First-principles data

According to r2SCAN+D3(BJ)-ATM, the neutral V_Br defect in Fr2PdBr6 (space group Fm-3m, #225) (pure-element reservoirs, 36-atom supercell) has a formation enthalpy of 1.11 eV. At the PET-OMAD-S+D3(BJ) (machine-learned potential) level, Mg2GaBiN4 (space group Pmc21) shows a Debye characteristic temperature from elastic data of 443.2 K. According to DFT-PBEsol, La3CrAl3Ge2 (space group P31m, #157) has a density of electronic states g(E) within roughly 0.4 eV on either side of the Fermi level of 0.426 states/eV per atom, a spin polarization around the Fermi energy of -7.43 % and a max. atomic spin moment m_s of 2.741 μB. At the DFT-r2SCAN level, Sb substituting for S in Ba2SH2 (space group P-3m1) (1 in 6) shows a substitutional energy of 3.86 eV. At the DFT-r2SCAN level, a neutral Ru-on-Al antisite in RuCoAl (space group F-43m) (24-atom cell) shows a density of electronic states g(E) within roughly 0.4 eV on either side of the Fermi level of 0.621 states/eV per atom, a spin polarization around the Fermi energy of -26.09 %, a total magnetic moment per cell of 21.6 μB and a max. atomic spin moment m_s of 2.130 μB. According to DFT-HSE06, the Ru_Sr defect (4-fold site) in SrHfO3 (strontium hafnate) (space group Cmcm, #63) (on 1 of 8 sublattice sites) (remark: doubtful: it includes the strain energy of another functional's geometry) has a substitutional energy of 7.14 eV. According to SevenNet-l3i5 (machine-learned potential), the S_N defect in Hf6NO (space group P-31c, #163) (on 1 of 4 sublattice sites) has a substitutional energy of 1.28 eV. According to DFT-r2SCAN, the (001) facet of Zr3CoGe2 (space group Pnma, #62) (d_slab = 10.4 Å) has a density of electronic states g(E) within roughly 0.2 eV on either side of the Fermi level of 0.748 states/eV per atom.